Relaxed structures from a DFT study of W on Si's site at the C core of the basal 90° Shockley partial in SiC (P63mc)

They can include metastable forms and reference structures, such as a clean host or a free molecule. Learned potentials proposed many of the starting structures, and made any amorphous part.

The defect in the dipole's cell (C448Si447W, charge -2), relaxed in r2SCAN:
896
Lattice="19.5304 -20.1947 -1.4829 17.7455 20.1947 1.5496 0 0 12.3107" pbc="T T T"
C 19.099 -17.972 -0.01
Si 20.908 -17.356 -0.004
C 20.989 -15.456 0.013
C 15.691 -15.422 -0.004
Si 17.468 -14.802 0.006
Si 22.789 -14.841 0.019
C 17.501 -12.907 0.021
C 22.821 -12.928 0.036
Si 15.739 -12.271 0.018
Si 21.048 -12.294 0.032
C 10.43 -10.409 0.02
C 15.735 -10.391 0.03
C 21.054 -10.395 0.043
Si 13.962 -9.767 0.027
Si 19.275 -9.762 0.04
C 8.645 -7.947 0.008
C 13.937 -7.888 0.036
Si 10.41 -7.327 0.023
Si 15.693 -7.251 0.046
C 10.396 -5.476 0.03
C 31.803 -5.316 0.034
Si 6.899 -4.886 -0.015
Si 12.119 -4.776 0.048
Si 28.175 -4.577 0.038
C 6.941 -3.048 -0.037
C 33.72 -2.812 0.008
C 28.165 -2.602 0.004
Si 5.274 -2.247 -0.045
Si 31.958 -2.149 -0.012
Si 26.394 -12.322 0.051
C 26.401 -10.399 0.055
Si 24.621 -9.754 0.053
C 19.251 -7.865 0.052
C 24.615 -7.834 0.064
C 29.97 -7.823 0.054
Si 21.023 -7.234 0.06
Si 26.397 -7.181 0.066
C 15.642 -5.369 0.061
C 20.97 -5.341 0.076
C 26.381 -5.258 0.079
Si 17.389 -4.724 0.07
Si 22.738 -4.696 0.088
C 12.051 -2.895 0.065
C 17.281 -2.833 0.088
C 22.625 -2.802 0.115
Si 10.271 -2.274 0.051
Si 15.479 -2.212 0.085
Si 20.798 -2.189 0.103
Si 26.226 -2.077 0.128
C 10.045 -0.412 0.082
C 15.275 -0.327 0.106
C 20.589 -0.305 0.121
Si 13.436 0.283 0.119
Si 18.783 0.322 0.103
Si 24.053 0.368 0.185
C 25.845 -0.221 0.294
C 29.614 -0.194 1.311
Si 4.671 0.275 1.448
Si 31.404 0.388 1.435
Si 18.247 -17.335 1.529
C 18.331 -15.441 1.544
Si 14.837 -14.773 1.537
Si 7.765 -7.347 1.546
C 7.77 -5.497 1.539
C 4.393 -2.9 1.506
C 30.988 -2.758 1.538
Si 7.78 -2.502 1.529
Si 2.678 -2.221 1.497
Si 34.654 -2.186 1.543
Si 29.203 -2.05 1.505
C 7.73 -0.735 1.502
C 2.844 -0.33 1.487
C 34.856 -0.292 1.51
Si 36.662 0.329 1.531
C 4.929 2.18 1.487
C 31.585 2.277 1.507
Si 6.775 2.779 1.491
Si 33.361 2.883 1.525
Si 28.17 3.024 1.528
C 6.826 4.693 1.525
C 28.183 4.871 1.543
Si 29.952 5.456 1.543
Si 10.431 10.439 1.544
C 15.793 12.309 1.536
C 21.088 12.268 1.545
Si 17.577 12.929 1.537
Si 22.859 12.872 1.548
Si 12.238 12.976 1.532
C 22.879 14.73 1.536
C 17.628 14.818 1.522
Si 19.42 15.446 1.523
Si 14.09 15.485 1.514
C 19.524 17.337 1.506
Si 17.791 17.992 1.498
C 23.66 -15.474 1.564
Si 20.119 -14.818 1.553
C 14.858 -12.889 1.553
C 20.155 -12.916 1.568
C 25.492 -12.942 1.59
Si 13.093 -12.263 1.551
Si 18.387 -12.284 1.563
Si 23.716 -12.302 1.581
C 13.086 -10.397 1.562
C 18.389 -10.394 1.575
C 23.726 -10.393 1.589
Si 11.311 -9.791 1.559
Si 16.614 -9.761 1.572
Si 21.944 -9.76 1.586
Si 27.292 -9.752 1.598
C 11.295 -7.928 1.562
C 16.587 -7.872 1.583
C 21.928 -7.854 1.597
C 27.294 -7.82 1.602
Si 13.045 -7.277 1.573
Si 18.351 -7.242 1.591
Si 23.706 -7.214 1.605
Si 29.076 -7.172 1.591
C 13.006 -5.404 1.586
C 18.295 -5.355 1.607
C 23.665 -5.314 1.621
C 29.086 -5.236 1.579
Si 9.53 -4.871 1.567
Si 14.741 -4.739 1.599
Si 20.054 -4.715 1.617
Si 30.917 -4.659 1.569
Si 25.444 -4.648 1.628
C 9.531 -3.024 1.592
C 14.639 -2.85 1.617
C 19.939 -2.822 1.637
Si 12.839 -2.241 1.618
Si 18.128 -2.2 1.628
C 17.934 -0.315 1.639
Si 16.116 0.311 1.638
C 10.517 2.121 1.609
C 15.955 2.205 1.616
C 21.26 2.228 1.63
C 26.435 2.39 1.634
Si 12.311 2.774 1.609
Si 17.712 2.837 1.616
Si 22.995 2.876 1.636
C 12.253 4.683 1.583
C 17.628 4.726 1.597
C 22.93 4.759 1.605
Si 8.639 5.289 1.554
Si 14.032 5.335 1.586
Si 19.389 5.363 1.598
Si 24.671 5.432 1.594
C 8.645 7.226 1.552
C 14.002 7.245 1.57
C 19.346 7.254 1.58
C 24.648 7.3 1.577
C 29.957 7.325 1.56
Si 12.212 7.87 1.563
Si 17.565 7.879 1.574
Si 22.873 7.893 1.578
Si 28.183 7.929 1.562
C 12.21 9.784 1.55
C 17.551 9.768 1.558
C 22.857 9.761 1.565
Si 15.777 10.409 1.552
Si 21.086 10.39 1.56
Si 26.398 10.388 1.566
C 25.353 -2.748 1.663
Si 23.491 -2.159 1.659
C 12.561 -0.367 1.68
C 23.228 -0.281 1.709
Si 10.639 0.212 1.68
Si 21.43 0.337 1.664
Si 26.627 0.545 1.877
Si 28.829 0.551 2.814
Si 7.253 0.205 2.945
Si 5.28 -2.272 3.041
C 5.447 -0.368 3.025
C 32.222 -0.261 2.989
Si 2.029 0.311 3.021
Si 34.021 0.35 3.04
C 7.646 2.099 3.025
C 2.231 2.207 3.025
C 29.01 2.397 3.046
Si 4.055 2.815 3.026
C 16.872 17.358 3.04
C 19.096 -17.971 3.071
Si 20.904 -17.352 3.083
C 20.986 -15.454 3.094
C 15.69 -15.422 3.074
Si 17.467 -14.802 3.084
Si 22.785 -14.838 3.106
C 17.501 -12.906 3.099
C 22.819 -12.927 3.118
Si 15.739 -12.272 3.095
Si 21.047 -12.293 3.111
Si 26.392 -12.322 3.134
C 10.431 -10.41 3.096
C 15.735 -10.392 3.107
C 21.054 -10.394 3.121
C 26.401 -10.399 3.135
Si 13.961 -9.768 3.103
Si 19.274 -9.762 3.117
Si 24.621 -9.754 3.132
C 8.646 -7.954 3.088
C 13.937 -7.89 3.111
C 19.25 -7.865 3.129
C 24.615 -7.834 3.142
C 29.969 -7.824 3.131
Si 10.411 -7.336 3.101
Si 15.692 -7.251 3.121
Si 21.022 -7.234 3.138
Si 26.397 -7.181 3.144
C 10.397 -5.486 3.11
C 15.641 -5.369 3.135
C 31.803 -5.316 3.111
Si 6.905 -4.891 3.084
Si 12.123 -4.795 3.13
Si 17.389 -4.724 3.146
Si 28.175 -4.577 3.116
C 6.947 -3.054 3.078
C 33.718 -2.812 3.086
C 28.165 -2.602 3.082
Si 31.956 -2.149 3.065
C 34.202 2.241 3.064
Si 9.534 2.674 3.117
Si 15.029 2.818 3.148
Si 30.769 2.947 3.052
C 9.53 4.624 3.107
C 14.949 4.713 3.129
C 20.287 4.736 3.141
C 25.552 4.832 3.134
C 30.815 4.82 3.078
Si 5.935 5.333 3.06
Si 11.324 5.293 3.114
Si 16.719 5.353 3.13
Si 22.039 5.38 3.139
Si 27.306 5.47 3.092
C 11.316 7.223 3.101
C 16.679 7.252 3.114
C 22.002 7.264 3.12
C 27.3 7.329 3.099
Si 9.535 7.865 3.091
Si 14.891 7.874 3.107
Si 20.225 7.88 3.116
Si 25.524 7.915 3.112
C 9.539 9.791 3.083
C 14.884 9.774 3.092
C 20.206 9.759 3.101
C 25.513 9.772 3.106
Si 13.106 10.419 3.087
Si 18.437 10.401 3.095
Si 23.738 10.383 3.103
C 13.122 12.331 3.073
C 18.448 12.293 3.079
C 23.736 12.25 3.091
Si 14.914 12.945 3.072
Si 20.225 12.911 3.081
C 14.963 14.84 3.057
C 20.267 14.793 3.068
Si 22.049 15.409 3.07
Si 16.766 15.463 3.058
C 20.97 -5.342 3.153
C 26.381 -5.258 3.156
Si 22.738 -4.696 3.165
C 12.058 -2.912 3.157
C 17.278 -2.833 3.162
C 22.626 -2.802 3.192
Si 10.277 -2.372 3.173
Si 15.475 -2.212 3.157
Si 20.799 -2.189 3.179
Si 26.226 -2.077 3.206
C 15.262 -0.327 3.176
C 20.591 -0.305 3.195
Si 13.413 0.279 3.196
Si 18.787 0.323 3.174
C 13.258 2.176 3.152
C 18.622 2.215 3.157
C 23.875 2.258 3.181
Si 20.369 2.85 3.163
Si 25.575 2.971 3.171
Si 24.054 0.368 3.263
C 9.842 -0.545 3.413
C 25.846 -0.221 3.372
C 8.228 -0.557 4.263
C 29.613 -0.194 4.389
Si 7.858 -2.395 4.55
Si 31.403 0.388 4.513
Si 18.245 -17.334 4.609
C 23.664 -15.481 4.647
C 18.329 -15.44 4.623
Si 14.836 -14.773 4.614
Si 20.116 -14.818 4.634
C 14.859 -12.89 4.631
C 20.153 -12.915 4.647
Si 13.094 -12.264 4.629
Si 18.387 -12.284 4.642
C 13.088 -10.398 4.64
Si 11.312 -9.795 4.637
Si 16.614 -9.761 4.649
C 11.297 -7.933 4.641
Si 7.765 -7.358 4.627
C 7.774 -5.514 4.62
Si 30.917 -4.659 4.647
C 4.395 -2.894 4.582
C 30.987 -2.758 4.616
Si 2.678 -2.222 4.578
Si 34.651 -2.186 4.621
Si 29.202 -2.05 4.583
C 2.861 -0.327 4.566
C 34.852 -0.292 4.587
Si 4.676 0.283 4.565
Si 36.656 0.331 4.612
C 4.922 2.18 4.572
C 31.584 2.277 4.585
Si 6.768 2.766 4.571
Si 33.361 2.883 4.603
Si 28.17 3.023 4.605
C 6.823 4.678 4.599
C 28.183 4.871 4.62
Si 8.632 5.283 4.634
Si 29.953 5.456 4.62
C 8.642 7.221 4.629
C 14 7.243 4.647
C 29.958 7.325 4.637
Si 12.209 7.865 4.638
Si 28.184 7.928 4.639
C 12.209 9.781 4.626
C 17.551 9.769 4.635
C 22.856 9.76 4.643
Si 10.43 10.439 4.621
Si 15.777 10.408 4.628
Si 21.086 10.39 4.638
Si 26.398 10.383 4.644
C 15.793 12.309 4.614
C 21.088 12.269 4.623
Si 17.577 12.929 4.615
Si 22.86 12.872 4.626
Si 12.237 12.976 4.609
C 22.881 14.734 4.615
C 17.627 14.818 4.601
Si 19.418 15.446 4.603
Si 14.089 15.485 4.592
C 19.52 17.338 4.589
Si 17.785 17.992 4.579
C 17.962 19.887 4.562
C 25.495 -12.956 4.671
Si 23.719 -12.307 4.661
C 18.389 -10.394 4.653
C 23.728 -10.395 4.668
Si 21.945 -9.761 4.664
Si 27.292 -9.751 4.676
C 16.586 -7.872 4.659
C 21.928 -7.855 4.675
C 27.294 -7.82 4.68
Si 13.048 -7.285 4.651
Si 18.351 -7.242 4.668
Si 23.707 -7.214 4.682
Si 29.076 -7.171 4.669
C 13.013 -5.414 4.665
C 18.296 -5.355 4.682
C 23.665 -5.314 4.699
C 29.086 -5.236 4.657
Si 9.53 -4.904 4.66
Si 14.746 -4.744 4.677
Si 20.054 -4.716 4.694
Si 25.444 -4.648 4.705
C 9.545 -3.076 4.702
C 14.651 -2.854 4.695
C 19.941 -2.823 4.713
C 25.353 -2.748 4.741
Si 12.859 -2.251 4.7
Si 18.132 -2.201 4.701
Si 23.491 -2.159 4.736
C 17.944 -0.315 4.707
Si 16.133 0.312 4.699
Si 21.43 0.336 4.74
C 10.519 2.09 4.683
C 15.961 2.206 4.685
C 21.261 2.227 4.707
C 26.434 2.39 4.712
Si 12.314 2.769 4.679
Si 17.717 2.838 4.689
Si 22.996 2.876 4.713
C 12.249 4.677 4.658
C 17.63 4.727 4.672
C 22.93 4.759 4.682
Si 14.03 5.333 4.661
Si 19.39 5.364 4.674
Si 24.671 5.432 4.671
C 19.347 7.255 4.657
C 24.648 7.299 4.654
Si 17.565 7.879 4.65
Si 22.873 7.892 4.656
C 12.582 -0.369 4.76
C 23.228 -0.281 4.786
Si 10.684 0.182 4.862
Si 26.626 0.545 4.955
Si 7.481 0.202 5.907
Si 28.828 0.551 5.893
C 5.599 -0.372 6.044
C 19.097 -17.971 6.148
Si 6.925 -4.855 6.141
C 6.994 -2.984 6.101
Si 5.309 -2.264 6.106
Si 31.955 -2.149 6.144
C 32.221 -0.261 6.067
Si 2.032 0.313 6.099
Si 34.02 0.35 6.119
C 7.702 2.099 6.081
C 2.235 2.209 6.105
C 34.2 2.241 6.143
C 29.009 2.397 6.124
Si 4.068 2.807 6.123
Si 30.768 2.947 6.13
Si 5.943 5.309 6.148
C 13.121 12.331 6.15
Si 14.914 12.945 6.149
C 14.962 14.84 6.134
C 20.269 14.795 6.146
Si 22.051 15.411 6.149
Si 16.764 15.463 6.136
C 16.868 17.358 6.119
Si 20.907 -17.355 6.161
C 20.986 -15.455 6.172
C 15.69 -15.422 6.152
Si 17.466 -14.802 6.162
Si 22.786 -14.841 6.184
C 17.5 -12.906 6.177
C 22.818 -12.928 6.195
Si 15.739 -12.272 6.173
Si 21.047 -12.293 6.189
Si 26.395 -12.322 6.21
C 10.433 -10.412 6.175
C 15.736 -10.392 6.185
C 21.054 -10.395 6.199
C 26.402 -10.399 6.212
Si 13.962 -9.769 6.182
Si 19.274 -9.762 6.195
Si 24.622 -9.754 6.209
C 8.649 -7.961 6.165
C 13.938 -7.891 6.192
C 19.25 -7.865 6.206
C 24.615 -7.834 6.219
C 29.97 -7.823 6.208
Si 10.416 -7.345 6.183
Si 15.694 -7.253 6.2
Si 21.023 -7.235 6.215
Si 26.397 -7.181 6.222
C 10.408 -5.499 6.197
C 15.645 -5.371 6.213
C 20.97 -5.342 6.231
C 26.381 -5.258 6.234
C 31.803 -5.316 6.189
Si 12.136 -4.809 6.21
Si 17.393 -4.726 6.223
Si 22.738 -4.696 6.242
Si 28.175 -4.576 6.193
C 12.094 -2.933 6.236
C 17.289 -2.835 6.238
C 33.717 -2.812 6.165
C 28.164 -2.601 6.16
Si 15.493 -2.215 6.232
C 15.307 -0.329 6.237
Si 13.494 0.287 6.244
Si 18.788 0.322 6.249
C 13.283 2.183 6.215
C 18.622 2.215 6.233
Si 9.571 2.695 6.191
Si 15.045 2.826 6.218
Si 20.369 2.85 6.24
Si 25.575 2.971 6.249
C 9.542 4.633 6.181
C 14.956 4.719 6.203
C 20.288 4.736 6.218
C 25.552 4.832 6.211
C 30.815 4.82 6.155
Si 11.334 5.302 6.191
Si 16.724 5.357 6.206
Si 22.039 5.38 6.217
Si 27.306 5.47 6.169
C 11.319 7.228 6.179
C 16.681 7.254 6.191
C 22.002 7.263 6.198
C 27.3 7.329 6.177
Si 9.536 7.865 6.168
Si 14.893 7.877 6.182
Si 20.225 7.881 6.194
Si 25.524 7.913 6.189
C 9.539 9.791 6.16
C 14.884 9.775 6.168
C 20.207 9.761 6.179
C 25.513 9.769 6.184
Si 13.106 10.42 6.162
Si 18.438 10.401 6.172
Si 23.738 10.381 6.181
C 23.736 12.247 6.167
C 18.449 12.294 6.157
Si 20.226 12.912 6.159
C 22.626 -2.802 6.269
Si 10.328 -2.405 6.261
Si 20.799 -2.189 6.256
Si 26.226 -2.077 6.284
C 20.592 -0.306 6.272
Si 24.053 0.368 6.341
C 23.874 2.258 6.259
C 9.964 -0.576 6.513
C 25.845 -0.221 6.45
C 8.426 -0.565 7.244
C 29.613 -0.194 7.467
C 4.4 -2.908 7.632
Si 7.878 -2.381 7.618
Si 2.692 -2.218 7.641
C 2.892 -0.328 7.604
Si 4.777 0.25 7.645
Si 31.402 0.388 7.592
C 4.968 2.158 7.649
C 17.962 19.888 7.634
Si 18.246 -17.335 7.686
C 18.329 -15.441 7.7
Si 14.836 -14.773 7.693
Si 20.117 -14.819 7.71
C 25.497 -12.956 7.742
C 14.859 -12.89 7.709
C 20.153 -12.916 7.724
Si 13.094 -12.264 7.707
Si 18.387 -12.284 7.719
Si 23.72 -12.308 7.736
C 13.089 -10.398 7.719
C 18.389 -10.394 7.731
C 23.728 -10.395 7.745
Si 11.313 -9.795 7.717
Si 16.614 -9.761 7.727
Si 21.945 -9.761 7.741
C 11.3 -7.935 7.724
C 16.587 -7.872 7.738
Si 7.766 -7.353 7.696
Si 13.05 -7.284 7.734
Si 18.351 -7.243 7.747
Si 29.076 -7.171 7.746
C 7.778 -5.509 7.679
C 13.018 -5.413 7.75
C 29.086 -5.235 7.735
Si 9.535 -4.901 7.74
Si 30.917 -4.659 7.725
C 30.987 -2.758 7.695
Si 34.653 -2.186 7.699
Si 29.202 -2.05 7.661
C 34.855 -0.292 7.664
Si 36.661 0.33 7.688
C 10.586 2.122 7.733
C 31.583 2.277 7.663
Si 6.834 2.694 7.663
Si 12.353 2.797 7.746
Si 33.36 2.884 7.682
Si 28.169 3.023 7.683
C 6.847 4.641 7.683
C 12.27 4.698 7.733
C 17.631 4.728 7.75
C 28.183 4.871 7.698
Si 8.644 5.285 7.712
Si 14.044 5.345 7.737
Si 24.67 5.431 7.749
Si 29.953 5.456 7.698
C 8.645 7.223 7.706
C 14.007 7.251 7.724
C 19.348 7.255 7.734
C 24.648 7.299 7.732
C 29.958 7.324 7.715
Si 12.215 7.873 7.714
Si 17.567 7.881 7.728
Si 22.873 7.892 7.734
Si 28.185 7.927 7.717
C 12.211 9.786 7.702
C 17.551 9.77 7.713
C 22.857 9.759 7.721
Si 10.431 10.44 7.698
Si 15.777 10.409 7.705
Si 21.088 10.393 7.715
Si 26.399 10.379 7.722
C 15.793 12.309 7.691
C 21.094 12.274 7.7
Si 17.577 12.929 7.692
Si 22.868 12.881 7.702
Si 12.237 12.976 7.687
C 22.898 14.748 7.686
C 17.626 14.818 7.678
Si 19.417 15.446 7.68
Si 14.088 15.485 7.67
C 19.517 17.337 7.663
Si 17.785 17.993 7.655
Si 27.293 -9.75 7.753
C 21.928 -7.855 7.753
C 27.294 -7.819 7.758
Si 23.707 -7.214 7.76
C 18.297 -5.356 7.761
C 23.665 -5.313 7.776
Si 14.754 -4.746 7.756
Si 20.055 -4.716 7.772
Si 25.444 -4.648 7.783
C 9.556 -3.078 7.774
C 14.672 -2.858 7.773
C 19.943 -2.823 7.791
C 25.352 -2.748 7.819
Si 12.892 -2.251 7.774
Si 18.136 -2.202 7.781
Si 23.49 -2.159 7.814
C 12.722 -0.362 7.79
C 17.951 -0.316 7.787
Si 16.144 0.312 7.779
Si 21.427 0.336 7.819
C 15.963 2.207 7.763
C 21.259 2.227 7.786
C 26.434 2.39 7.79
Si 17.718 2.839 7.768
Si 22.994 2.875 7.791
C 22.93 4.758 7.76
Si 19.391 5.365 7.752
C 23.226 -0.281 7.865
Si 10.924 0.22 7.856
Si 26.626 0.545 8.033
Si 8.305 0.158 9.037
Si 28.828 0.551 8.971
C 6.965 -3.024 9.137
C 5.443 -0.454 9.15
C 32.223 -0.261 9.145
C 19.101 -17.973 9.222
Si 20.912 -17.359 9.23
C 20.989 -15.458 9.246
C 15.69 -15.422 9.23
Si 17.467 -14.802 9.24
C 8.648 -7.951 9.241
Si 6.913 -4.868 9.196
C 33.719 -2.812 9.242
C 28.164 -2.601 9.238
Si 5.28 -2.263 9.176
Si 31.957 -2.149 9.221
Si 2.061 0.301 9.16
Si 34.023 0.349 9.196
C 7.853 2.069 9.173
C 2.247 2.202 9.175
C 34.2 2.241 9.22
C 29.009 2.397 9.202
Si 4.084 2.795 9.184
Si 30.768 2.947 9.208
C 4.139 4.709 9.199
C 30.814 4.82 9.233
Si 5.95 5.307 9.211
Si 27.306 5.47 9.247
Si 9.54 7.868 9.245
C 9.541 9.793 9.237
C 14.885 9.778 9.247
Si 13.107 10.422 9.24
Si 18.437 10.402 9.25
C 23.737 12.25 9.244
C 13.122 12.332 9.228
C 18.449 12.293 9.234
Si 14.914 12.946 9.227
Si 20.227 12.912 9.236
C 14.962 14.84 9.212
C 20.27 14.792 9.219
Si 22.052 15.411 9.216
Si 16.765 15.463 9.213
C 16.87 17.358 9.196
Si 22.79 -14.843 9.253
C 17.5 -12.907 9.255
C 22.82 -12.93 9.269
Si 15.739 -12.272 9.251
Si 21.048 -12.294 9.265
Si 26.397 -12.322 9.283
C 10.431 -10.411 9.254
C 15.736 -10.392 9.263
C 21.054 -10.395 9.277
C 26.402 -10.398 9.288
Si 13.962 -9.769 9.261
Si 19.275 -9.762 9.273
Si 24.622 -9.754 9.286
C 13.939 -7.891 9.272
C 19.251 -7.865 9.285
C 24.615 -7.834 9.297
C 29.97 -7.822 9.286
Si 10.415 -7.337 9.263
Si 15.695 -7.253 9.279
Si 21.023 -7.234 9.293
Si 26.397 -7.181 9.299
C 10.406 -5.49 9.277
C 15.647 -5.372 9.294
C 20.97 -5.342 9.309
C 26.381 -5.258 9.312
C 31.803 -5.316 9.267
Si 12.128 -4.786 9.285
Si 17.394 -4.726 9.303
Si 22.738 -4.696 9.32
Si 28.175 -4.577 9.271
C 12.078 -2.902 9.304
C 17.292 -2.835 9.319
C 22.625 -2.802 9.348
Si 10.31 -2.307 9.303
Si 15.498 -2.214 9.316
Si 20.798 -2.189 9.335
C 15.321 -0.328 9.323
Si 13.514 0.291 9.336
Si 18.784 0.322 9.333
C 13.286 2.189 9.299
C 18.619 2.215 9.314
C 23.873 2.258 9.337
Si 9.643 2.748 9.263
Si 15.047 2.828 9.3
Si 20.367 2.85 9.319
Si 25.575 2.971 9.326
C 9.575 4.667 9.253
C 14.96 4.722 9.282
C 20.287 4.735 9.296
C 25.552 4.832 9.289
Si 11.355 5.323 9.268
Si 16.727 5.358 9.285
Si 22.039 5.38 9.295
C 11.329 7.242 9.256
C 16.684 7.256 9.268
C 22.002 7.264 9.276
C 27.3 7.329 9.255
Si 14.897 7.881 9.261
Si 20.225 7.881 9.271
Si 25.524 7.914 9.268
C 20.207 9.761 9.256
C 25.513 9.77 9.263
Si 23.738 10.383 9.258
Si 26.225 -2.077 9.362
C 10.14 -0.413 9.361
C 20.589 -0.306 9.353
Si 24.052 0.368 9.419
C 25.844 -0.221 9.528
C 7.717 -0.695 10.516
C 29.614 -0.194 10.545
C 4.399 -2.916 10.73
Si 7.774 -2.474 10.711
Si 2.691 -2.219 10.721
Si 29.203 -2.05 10.739
C 2.86 -0.333 10.705
C 34.86 -0.292 10.74
Si 4.734 0.24 10.677
Si 31.404 0.388 10.669
C 4.971 2.158 10.707
C 31.584 2.277 10.74
Si 6.841 2.711 10.704
C 6.852 4.655 10.738
Si 14.089 15.485 10.747
C 19.528 17.336 10.734
Si 17.795 17.992 10.729
C 17.977 19.887 10.704
Si 18.248 -17.337 10.761
C 18.331 -15.442 10.777
Si 14.836 -14.773 10.77
Si 20.119 -14.82 10.785
C 25.497 -12.953 10.815
C 14.858 -12.889 10.787
C 20.154 -12.917 10.801
Si 13.094 -12.264 10.785
Si 18.387 -12.285 10.797
Si 23.72 -12.307 10.811
C 13.087 -10.398 10.796
C 18.39 -10.394 10.808
C 23.728 -10.395 10.822
Si 11.312 -9.792 10.795
Si 16.614 -9.761 10.805
Si 21.945 -9.761 10.819
Si 27.292 -9.75 10.83
C 11.298 -7.931 10.801
C 16.588 -7.872 10.817
C 21.928 -7.854 10.831
C 27.294 -7.819 10.835
Si 7.765 -7.342 10.774
Si 13.047 -7.276 10.81
Si 18.352 -7.242 10.825
Si 23.707 -7.214 10.838
Si 29.076 -7.171 10.824
C 7.77 -5.492 10.758
C 13.012 -5.403 10.824
C 18.297 -5.355 10.841
C 29.086 -5.236 10.812
Si 9.528 -4.862 10.802
Si 14.748 -4.741 10.833
Si 30.917 -4.659 10.803
C 9.523 -3.013 10.816
C 14.661 -2.854 10.85
C 30.988 -2.758 10.772
Si 12.875 -2.235 10.85
Si 34.656 -2.186 10.775
Si 36.669 0.327 10.76
C 10.581 2.155 10.826
C 15.957 2.207 10.849
Si 12.348 2.801 10.835
Si 17.714 2.838 10.849
Si 33.36 2.883 10.759
Si 28.169 3.024 10.761
C 12.275 4.704 10.813
C 17.629 4.728 10.83
C 22.93 4.758 10.838
C 28.183 4.871 10.776
Si 8.652 5.29 10.785
Si 14.046 5.347 10.817
Si 19.39 5.364 10.831
Si 24.67 5.432 10.827
Si 29.952 5.456 10.776
C 8.648 7.227 10.782
C 14.009 7.254 10.802
C 19.347 7.255 10.812
C 24.648 7.299 10.81
C 29.957 7.325 10.793
Si 12.218 7.877 10.795
Si 17.566 7.88 10.807
Si 22.873 7.893 10.812
Si 28.184 7.928 10.795
C 12.212 9.789 10.782
C 17.551 9.769 10.791
C 22.857 9.761 10.799
Si 10.431 10.441 10.776
Si 15.777 10.41 10.785
Si 21.087 10.392 10.793
Si 26.398 10.385 10.8
C 15.793 12.31 10.769
C 21.091 12.271 10.778
Si 17.578 12.93 10.77
Si 22.863 12.879 10.779
Si 12.238 12.976 10.765
C 22.887 14.742 10.762
C 17.629 14.818 10.754
Si 19.422 15.446 10.755
C 23.665 -5.313 10.854
Si 20.055 -4.716 10.851
Si 25.444 -4.648 10.861
C 19.941 -2.823 10.871
C 25.352 -2.748 10.897
Si 18.132 -2.201 10.863
Si 23.49 -2.159 10.892
C 12.687 -0.354 10.864
C 17.942 -0.316 10.874
C 23.226 -0.281 10.943
Si 10.846 0.248 10.91
Si 16.129 0.312 10.873
Si 21.427 0.336 10.898
C 21.259 2.227 10.864
C 26.434 2.39 10.867
Si 22.994 2.875 10.869
Si 26.626 0.545 11.11
Si 28.829 0.551 12.048
C 5.436 -0.371 12.246
C 32.225 -0.262 12.222
W 7.694 0.149 12.197
Si 2.04 0.304 12.24
Si 4.078 2.798 12.245
Si 34.025 0.349 12.272
C 2.243 2.202 12.25
C 7.752 2.222 12.286
C 34.202 2.24 12.297
C 29.009 2.397 12.279
Si 9.597 2.734 12.341
Si 30.769 2.947 12.285
C 4.139 4.711 12.272
C 9.566 4.667 12.337
C 30.814 4.82 12.311
Si 5.948 5.312 12.28
Si 11.346 5.319 12.346
Si 27.306 5.47 12.325
C 11.328 7.24 12.333
C 16.681 7.253 12.347
C 27.299 7.329 12.332
Si 9.54 7.867 12.323
Si 14.894 7.878 12.341
Si 20.224 7.88 12.349
Si 25.524 7.915 12.345
C 9.54 9.793 12.316
C 14.885 9.777 12.326
C 20.206 9.76 12.334
C 25.513 9.773 12.34
Si 13.107 10.421 12.32
Si 18.437 10.401 12.328
Si 23.739 10.385 12.335
C 13.122 12.332 12.307
C 18.448 12.292 12.312
C 23.736 12.253 12.322
Si 14.915 12.946 12.305
Si 20.225 12.911 12.313
C 14.964 14.84 12.289
C 20.268 14.79 12.298
Si 22.051 15.408 12.301
Si 16.767 15.463 12.29
C 16.874 17.358 12.271
C 13.266 2.183 12.391
C 18.619 2.215 12.393
C 23.874 2.258 12.414
Si 15.033 2.821 12.385
Si 20.367 2.85 12.397
Si 25.575 2.971 12.404
C 14.953 4.717 12.363
C 20.287 4.735 12.375
C 25.552 4.832 12.367
Si 16.722 5.355 12.365
Si 22.039 5.38 12.373
C 22.002 7.264 12.353
C 17.966 19.887 13.79
